Calculated properties

## PdSe (space group P42/m)
r²SCAN with spin–orbit coupling results
remark: The undoped crystal's own electrons and holes change the coefficient by 10 μV/K or more up to 10²⁰ per cm³ at 300 K, up to 10²¹ at 600 K and up to 10²¹ at 900 K, and the second set's often at heavier doping and lower temperature too. Those values, of which some even have their sign reversed, hang on the overlap, and on giving electrons and holes the same relaxation time. r2SCAN can close a real gap. HSE06 gives these bands a gap of 0.29 eV
intrinsic σ/τ at room temperature: 5.4 ×10¹⁸ per Ω m s
intrinsic σ/τ at 600 K: 8.3 ×10¹⁸ per Ω m s
intrinsic σ/τ at 900 K: 12 ×10¹⁸ per Ω m s

## trigonal HgGeS (space group P3m1)
r²SCAN+rVV10 and r²SCAN results
position of the strongest Raman peak: 51 1/cm
area % of the strongest Raman peak: 53
Raman efficiency of the strongest peak: 15000 ×10⁻⁹ per cm per sr
total Raman scattering efficiency: 28000 ×10⁻⁹ per cm per sr
average electronic dielectric constant: 11.08

## orthorhombic Sc₂Te₃ (space group Immm), at 300 K
r²SCAN+rVV10 results
intragrain lattice thermal conductivity along a for a grain size of 100 nm: 3.9 W/(m K)
κL along b in a single 100 nm grain: 4.5 W/(m K)
κL ∥ c (within one 100 nm grain): 1.6 W/(m K)

## hexagonal CdSe (space group P6₃mc), free carriers (electrons)
HSE06 with spin–orbit coupling results
S at carrier concentration 1e+18 cm⁻³ and T = 300 K: -219 μV/K
S at carrier concentration 1e+19 cm⁻³ and T = 300 K: -75 μV/K

## orthorhombic BeBr₂ (space group Ibam)
r²SCAN+rVV10 results
distance between the nearest beryllium and bromine atoms: 2.19 angstrom

## rhombohedral Tl₂Nb₆VCl₁₈ (space group R3̄)
r²SCAN+U and HSE06 results
ion-clamped dielectric constant: 5.05
vibrational part of the static dielectric constant: 7.00
real part of the refractive index: 2.25
linear birefringence: 0.050
electronic zero-frequency reflectivity R(0): 0.148
high-frequency polarizability α∞: 85.0 Å³ per formula unit

## monoclinic Y₂FeCrO₆ (space group P2₁/c)
r²SCAN+U results
remark: without LO-TO splitting
ω_max(Γ): 673 1/cm

## hexagonal Cs₃Cr₂Cl₉ (space group P6₃/mmc)
r²SCAN+U+rVV10 and HSE06 results
max. polar LO freq.: 374 1/cm

## Sr3Al3TaSi2O14 (space group P321)
r2SCAN results
remark: signs depend on the cell's orientation
electronic EO coefficient r11^el: 0.35 pm/V
electronic EO coefficient r41^el: 0.00 pm/V

## orthorhombic BaY₂ZnO₅ (space group Pnma)
r2SCAN results
axial strain εa (%) at a volume strain of 1%: 0.31
per cent change in b-axis length for a unit-cell volume change of 1 per cent: 0.29
percent change in lattice parameter c per 1% change in volume: 0.40

## orthorhombic ZrPdGe (space group Pnma)
r²SCAN with spin–orbit coupling results
remark: The undoped crystal's own electrons and holes change the coefficient by 10 μV/K or more up to 10²⁰ per cm³ at 300 K, up to 10²¹ at 600 K and up to 10²¹ at 900 K, and the second set's often at heavier doping and lower temperature too. Those values, of which some even have their sign reversed, hang on the overlap, and on giving electrons and holes the same relaxation time. HSE06 gives these bands no gap
intrinsic thermopower at room temperature with a scattering rate proportional to the density of states: -18 μV/K
intrinsic thermopower at 600 K with a scattering rate proportional to the density of states: -25 μV/K
intrinsic thermopower at 900 K with a scattering rate proportional to the density of states: -24 μV/K

## monoclinic SrAg₂GeSe₂S₂ (space group C2)
r2SCAN results
remark: signs depend on the cell's orientation
piezoelectric polarisation per unit strain, e14: -0.09 C/m²
piezoelectric polarisation per unit strain, e16: -0.04 C/m²
piezoelectric polarisation per unit strain, e21: -0.06 C/m²
piezoelectric polarisation per unit strain, e22: 0.30 C/m²
piezoelectric polarisation per unit strain, e23: 0.09 C/m²
piezoelectric polarisation per unit strain, e25: -0.28 C/m²